Calculations on ordered Si0.5Ge0.5 in No. 44 with HSE yield a calculated E_g (direct) of 1.016 eV.